HSE06 gives a nearest-neighbor B_Al–Va_N pair in AlN (net spin 0 μB at charge +3 and 1 μB at charge +2) (remark: such values missed their lab check) a reorganization energy in charge state +3, from the optimized geometry of charge state +2 of 1.30 eV, an electron–phonon coupling strength (Huang–Rhys factor) in charge state +3, from the geometry of charge state +2 of 35, a 1D effective phonon energy ħΩ, charge +3, +3/+2 CCD of 33 meV, a reorganization energy in charge state +2, from the optimized geometry of charge state +3 of 1.34 eV, an electron–phonon coupling strength (Huang–Rhys factor) in charge state +2, from the geometry of charge state +3 of 34 and a 1D effective phonon energy ħΩ, charge +2, +3/+2 CCD of 35 meV.
binary-encounter-Bethe (BEB) theory on G0W0 levels//ωB97X-D3(BJ) predicts that gaseous RuS (name: ruthenium monosulfide) (remark: not checked against measurements) has an electron-impact ionisation rate coefficient for Maxwellian electrons at kT = 2 eV of 1e-15 m³/s, an electron-impact ionisation rate coefficient for Maxwellian electrons at kT = 3 eV of 5.9e-15 m³/s, an electron-impact ionisation rate coefficient for Maxwellian electrons at kT = 5 eV of 2.8e-14 m³/s and an electron-impact ionisation rate coefficient for Maxwellian electrons at kT = 10 eV of 1.1e-13 m³/s.
HSE06 on r2SCAN+rVV10 geometries predicts that monoclinic HfO₂, space group P21/c, with Mg on 6.25% and W on 6.25% of cation sites (stress-free, one quasi-random Hf28Mg2W2O64 cell) (remark: not checked against measurements) has a calculated energy gap (counting any defect levels) of 3.82 eV.
r2SCAN+rVV10 predicts that the reaction SiHMe3 → SiMe3* + H* (dissociative adsorption) on bare Co(0001) surface (0.84 nm² cell) (remark: not checked against measurements) has an E_rxn (product vs. separated reactants) of -1.55 eV and an E(product, best site found) − E(separated reactants) of -1.63 eV.
HSE06 on r2SCAN geometries gives a Ga atom (bonded to 4 O; 3.15 Å from the defect) at an O vacancy holding one H (charge +1; as H on metal; the missing O was bonded to 2 Ga and 1 Zn; nearest metals Ga at 1.8 Å, Zn at 2.0 Å, Ga at 2.8 Å, Zn at 3.3 Å and Ga at 3.5 Å) in a-InGaZnO (In:Ga:Zn = 1:3:2) (remark: such values missed their lab check; a learned potential made the glass; includes a lasting rearrangement of the glass) a ⁷¹Ga quadrupolar coupling constant C_Q of 14.2 MHz.
PBEsol ΔSCF on r2SCAN geometries gives a W atom (bonded to 1 H at 1.86 Å and 10 W at 2.69 to 3.28 Å; bonded to the added H; 3.1 Å into the electrode from the electrode's outer plane that the polarization points towards) at interstitial H (3.1 Å into the electrode from the electrode's outer plane that the polarization points away from) in a stack of slab of orthorhombic Hf₀.₅Zr₀.₅O₂ between the (001) faces of two tungsten electrodes, with a further 6.0 O atoms per square nanometre (remark: atoms' shifts narrowly missed their lab check; one small model of the interface; the stack has a lower, rebuilt form) a change in the same atom's W 4f binding energy on introducing the defect of 0.10 eV, an initial-state contribution to the W 4f core-level shift relative to the same atom without the defect of 0.11 eV and a W 4f chemical shift due to final-state effects, relative to the same atom in the defect-free system of -0.01 eV.
optB88-vdW//rev-vdW-DF2 gives Ni(acac) adsorbed on Al-terminated Ni2Al3(10-11) (acac: acetylacetonate) (remark: the same calculation in rev-vdW-DF2 missed its lab check) a formation energy relative to Ni(s), CH₄(g), H₂O(g) and H₂(g) of 1.77 eV.
LAK on r2SCAN geometries gives an In atom (bonded to 5 O and 1 H; to 6 O without the defect; 1.96 Å from the defect) at an O vacancy with one H 4.4 Å away (charge +1; as H on metal; the missing O was bonded to 2 Ga and 1 Zn; the metals nearest to the vacant site are Ga at 1.8 Å, Ga at 2.0 Å, Zn at 2.7 Å, Zn at 2.9 Å and Zn at 3.2 Å) in a-InGaZnO₄ (cooling rate 3 K/ps) (remark: such values missed their lab check, which had only other elements; a learned potential made the glass) a ¹¹⁵In quadrupole coupling C_Q (eQV_zz/h) of -154 MHz.
transition-state theory on ωB97M-V//r2SCAN+rVV10 with a CCSD(T) cluster correction gives the etch step (*O)3Si(OH) + HF(g) + NH3(g) → (*O)2SiF(OH) + *OH + NH3(g) (HF breaking the Si-O back bond, with NH3 as the proton's relay) on amorphous SiO₂ slab with an areal density of 4.1 OH per nm² (at a site where one Si atom starts bonded to O at 1.59, O at 1.61, O at 1.64, O at 1.65 Å, 1.45 nm² cell) (remark: r2SCAN+rVV10 missed its lab check on barriers; one patch of a glass that a learned potential made; one site of one small amorphous model; the surface is metastable, as it has a lower form) a common logarithm of the elementary-step rate constant in s⁻¹ at 25 °C, referenced to the adsorbed state of -1.0, a common logarithm of the elementary-step rate constant in s⁻¹ at 250 °C, referenced to the adsorbed state of 4.8 and a common logarithm of the elementary-step rate constant in s⁻¹ at 600 °C, referenced to the adsorbed state of 7.8.
RPBE ΔSCF on r2SCAN+rVV10 geometries predicts that an F atom (bonded to C; one of 6 alike) of intact adsorbed hexafluoroacetylacetone (enol) on pristine Pd(111) (coverage 0.95 per nm²) (remark: not checked against measurements) has a core-level F 1s binding-energy shift (relative to F bonded to C in gaseous Hhfac, a mean over 6 such atoms, after adding the adsorbate-free surface's work function) of -2.19 eV.
a mean-field microkinetic model on optB88-vdW//rev-vdW-DF2 (worse than guessing on published processes) gives thermal AB-cycle ALD of HfN (A = HfF₄, B = (CH₃)₃CNH₂) on Hf/N-terminated HfN(100) (doses: 10 Pa for 2 s then 100 Pa for 10 s, with 5 s purges) (remark: this model missed its lab check; the model lacks some of a nitride's states, so a lack of growth may be false; no growth of HfN; that may be false, as this functional puts deposition too far uphill) a net GPC (Hf, 400 °C) of 0.00 atoms/nm² and a net GPC (N, 400 °C) of 0.00 atoms/nm².
r2SCAN gives Hf diffusing by the vacancy mechanism in RuAl (#221) (on Al's site, paired with a vacancy of Al) (remark: a structure wasn't relaxed in its final electronic state; in the lowest pair an atom of Ru has filled the Al vacancy and left its own site empty) a Bader charge on Hf in the most stable configuration of 1.58 e, a Hf magnetic moment in the lowest-energy configuration of 0 μ_B, a relaxation volume Ω_rel of the lowest-energy state of 6.1 Å^3, a nearest hafnium-ruthenium separation in the lowest-energy state of 2.63 Å and a nearest hafnium-aluminum separation in the lowest-energy state of 2.97 Å.
RPBE//r2SCAN+rVV10 predicts that the reaction Zr(acac)3* + F* + Hacac(g) → Zr(acac)4* + HF(g) at a top Zr atom (originally bonded to 6 F; already out on the surface, 6.4 Å from its lattice site) on surface-fluorinated monoclinic ZrO₂(1̄11) (F coverage: 18.0 atoms/nm²) (in a rebuilt form of the surface, 1.33 nm² cell) (remark: not checked against measurements; a state may be metastable; crowded by its periodic images; the surface has many rebuilt forms, and lower ones may exist; the surface is metastable, as it has a lower form) has a reaction energy of the ligand's uptake of 2.14 eV.
ωB97M-V//r2SCAN+rVV10 gives the reaction Al* + 3 F* + THF(g) → Al vacancy + AlF3(THF)(g) at a top Al atom (originally bonded to 3 F and 3 O) on α-Al₂O₃(0001) slab with a fluorinated surface holding 10.2 F per nm² (in a rebuilt form of the surface, 1.37 nm² cell) (remark: not checked against measurements; the surface has many rebuilt forms, and lower ones may exist) an overall reaction energy per removed atom of 2.91 eV.
PW6B95-D3(BJ)//ωB97X-D3(BJ) gives the reactant complex of the gas-phase oxidative addition Rh(MeCp) + CH3OH → RhH(CH3O)(MeCp) (triplet) (remark: not checked against measurements) a 298 K enthalpy referenced to the isolated reactants of -58.1 kJ/mol.
r2SCAN+rVV10 predicts that polar orthorhombic Hf₀.₅Zr₀.₅O₂ (space group 29) with cation-site Ho at 12.5% and compensating O vacancies on 3.12% of the O sublattice (stress-free, one quasi-random Hf14Zr14Ho4O62 cell, lowest unconstrained path found for polarization reversal in 32 formula units) (remark: 4f levels left out) has a volume per cation site at the transition state of 34.03 Å^3 and a calculated energy gap (at the transition state) of 3.85 eV.